DFT results

compound & symmetry & functional & remark & result \\
\hline
LiBiO$_{3}$ (lithium bismuthate) & R3c & PBEsol & - & volume 11.6 Å³ per atom \\
Au$_{8}$Zn$_{2}$Tl & C2/m & r2SCAN & without LO-TO splitting & highest zone-center phonon frequency 199 cm⁻¹ \\